At the ωB97M-V//r2SCAN+rVV10 level, the reaction Co(OH)2* → Co vacancy + Co(OH)2(g) at a top Co atom (originally bonded to 5 Cl) on (10-14) CoCl2 (1.49 nm² surface cell) (remark: not checked against measurements; a structure isn't fully relaxed) shows an energy required for desorption of the etch product of 4.08 eV.